DFT results

Within HSE06 on r2SCAN+rVV10 geometries, planar-constrained hexagonal h-AlN with 4.17% of the cations replaced by Sr and 4.17% by Zr (fully relaxed, single Al44Sr2Zr2N48 SQS) (remark: not checked against measurements) is found to have an energy relative to the wurtzite phase of 232.8 meV per formula unit.
Within r2SCAN+rVV10 + harmonic transition-state theory on rescaled r2SCAN geometries and vibrations, C migration by the interstitial mechanism in PtAl2 (Fm-3m) (at rest C takes a site of Pt and pushes that atom out) (remark: not checked against measurements; the lowest interstitial has a host atom off its site, which may take a high barrier to reach; in the undisturbed crystal it would dissolve less, bind to vacancies more strongly and perhaps move faster) is found to have a log₁₀ D (D in m²/s) at 100 °C of -29.4, a log₁₀ D (D in m²/s) at 400 °C of -19.6, a log₁₀ D (D in m²/s) at 800 °C of -15.0, an effective activation energy of diffusivity, −kB d(ln D)/d(1/T), at 400 °C of 1.64 eV and a log₁₀ of the diffusivity prefactor in m²/s at 400 °C of -7.3.
Within GGA-PBEsol, the step along [0-11] (that of faces tilted towards (100)) on the (211) surface of W (Im-3m) (unreconstructed, one layer high, from the vicinal (12 5 5) surface with terraces 15.5 Å wide, for the W atom with 13 neighbours within 3.28 Å) is found to have an atomic shift from the bulk-truncated position perpendicular to the vicinal plane (positive toward the vacuum) of 0.02 Å, an average bond length change relative to bulk of -0.6 % and a centre of the occupied d band (εd − EF) of -3.04 eV.
Carbon substituting for oxygen next to lithium in an interstitial position in alpha-quartz silicon(IV) oxide (P3221) (ground-state structure at each charge state q) was studied in HSE (remark: the supercell may bias an open shell's anisotropy; not checked against measurements), where its thermodynamic transition level ε(0/-1) relative to the valence band maximum at a hydrostatic volumetric strain of -1.5% equals 4.322 eV, its thermodynamic transition level ε(0/-1) relative to the valence band maximum at a hydrostatic volumetric strain of +1.5% equals 4.306 eV, its Fermi level above EV at which the stable charge state changes between 0 and -1, with -2% biaxial strain in the (001) plane equals 4.326 eV, its Fermi level above EV at which the stable charge state changes between 0 and -1, with +2% biaxial strain in the (001) plane equals 4.293 eV, its CTL (0/-1) from the valence band edge at -1% strain, [100] uniaxial loading, most favourable orientation equals 4.320 eV and its CTL (0/-1) from the valence band edge at +1% strain, [100] uniaxial loading, most favourable orientation equals 4.304 eV.
Within rev-vdW-DF2//r2SCAN+rVV10, the reaction Ge2H6(g) → Ge2H5* + H* (dissociative adsorption) at facing atoms of two dimer rows (bare Si and bare Si) on clean silicon (001) surface with the 2×1 reconstruction (simulation cell of area 2.36 nm²) (remark: not checked against measurements) is found to have an energy change on reactant adsorption (adsorbed minus separated) of -0.69 eV.
Within r2SCAN+rVV10, the band of the skeletal bend at CH bonded to two C and Ru (mixed with the antisymmetric Ru-C stretch of CH bonded to two C and Ru; the 3rd highest in wavenumber of 3 such; 2 modes per cell) at the reacting site after the step Ru(EtCp)2 → C14H17Ru* + H* (Ru(EtCp)2 dissociates at a C-H bond of an ethyl's CH3) on Ir(111) with fcc-site O at one-quarter-monolayer coverage in a (2×2) arrangement (simulation cell of 1.0 nm²) (remark: such values missed their lab check in r2SCAN+rVV10; the product may have lower forms) is found to have an intensity-weighted harmonic frequency ΣI_iω_i/ΣI_i of 596 cm⁻¹ and an ω_harm (D in place of H) of 526 cm⁻¹.
An O atom (bonded to 3 In at 2.04 to 2.28 Å) in amorphous ternary oxide containing indium and zinc in a mole ratio of 5 to 1 (pristine, quenched model 6) was studied in r2SCAN with semicore states (remark: such values missed their lab check; a learned potential made the glass), where its ¹⁷O QCC (C_Q) equals 4.92 MHz.
Within HSE06 ΔSCF on r2SCAN geometries, an O atom (neighbours Ga at 1.94 Å (which has 5 O), In at 2.20 Å (6 O), In at 2.22 Å (5 O), In at 2.46 Å (5 O); 1.55 Å from the defect) at an O vacancy (charge 0; the missing O was bonded to 2 In and 1 Ga; nearest metals Ga at 1.6 Å, In at 1.7 Å, In at 2.7 Å, In at 2.9 Å and Ga at 3.4 Å) in amorphous ternary oxide containing indium and gallium in a mole ratio of 1 to 2 (remark: not checked against measurements; a learned potential made the glass) is found to have an O 1s core-level binding energy shift relative to the O average in the defect-free film of -0.49 eV.